Simulation summary

1. hexagonal Cd3Gd (space group No. 194), (0001) surface, 4.9 Å slab: DFT-PBEsol average nearest-neighbor distance 3.033 Å, vertical distance between the film's topmost and bottommost nuclei 2.869 Å, shortest nearest-neighbor distance 3.007 Å
2. orthorhombic TlCs2Sb (space group No. 44), (100) surface, 6.9 Å slab: DFT-r2SCAN average nearest-neighbor distance 3.354 Å, vertical distance between the film's topmost and bottommost nuclei 6.917 Å, shortest nearest-neighbor distance 2.704 Å
3. BaAuZn2Si (space group I4mm), (100) surface, 4.4 Å film: DFT-r2SCAN average nearest-neighbor distance 2.613 Å, vertical distance between the film's topmost and bottommost nuclei 2.506 Å, shortest nearest-neighbor distance 2.432 Å
4. monoclinic Ga2InAs3 (space group No. 5), (100) surface, 12.3 Å slab: DFT-HSE06 average nearest-neighbor distance 2.479 Å, vertical distance between the film's topmost and bottommost nuclei 10.72 Å, shortest nearest-neighbor distance 2.418 Å
5. tetragonal HfSb2 (space group No. 140), (101) surface, 4.5 Å slab: DFT-r2SCAN average nearest-neighbor distance 2.879 Å, vertical distance between the film's topmost and bottommost nuclei 3.657 Å, shortest nearest-neighbor distance 2.873 Å
6. TiP2S6 (space group R3), sheet, 2 layers: HSE06+D3 average nearest-neighbor distance 2.067 Å, separation of the outermost nuclei along the surface normal 9.835 Å, average interlayer distance d 6.623 Å
7. MoPd2 (space group R-3m), (0001) surface, 13.5 Å film: DFT-r2SCAN average nearest-neighbor distance 2.724 Å, vertical distance between the film's topmost and bottommost nuclei 11.19 Å, shortest nearest-neighbor distance 2.714 Å
8. tetragonal Rh5Ti4Sc (space group No. 123), (101) surface, 11.7 Å slab: DFT-r2SCAN average nearest-neighbor distance 2.570 Å, vertical distance between the film's topmost and bottommost nuclei 10.88 Å, shortest nearest-neighbor distance 2.459 Å
9. MgAg2Zn (space group Fm-3m), (110) surface, 9.0 Å film: DFT-r2SCAN average nearest-neighbor distance 2.748 Å, vertical distance between the film's topmost and bottommost nuclei 7.135 Å, shortest nearest-neighbor distance 2.724 Å
10. orthorhombic Ga2Ba3Ge2 (space group No. 71), (010) surface, 12.4 Å slab: DFT-r2SCAN average nearest-neighbor distance 2.925 Å, vertical distance between the film's topmost and bottommost nuclei 10.27 Å, shortest nearest-neighbor distance 2.465 Å
11. rhombohedral Sn2Ir3Ti2 (space group No. 160), (11-20) surface, 11.0 Å slab: DFT-r2SCAN average nearest-neighbor distance 2.596 Å, vertical distance between the film's topmost and bottommost nuclei 9.495 Å, shortest nearest-neighbor distance 2.451 Å
12. tetragonal ScBaP (space group No. 129), (101) surface, 7.8 Å slab: DFT-r2SCAN average nearest-neighbor distance 2.808 Å, vertical distance between the film's topmost and bottommost nuclei 6.585 Å, shortest nearest-neighbor distance 2.570 Å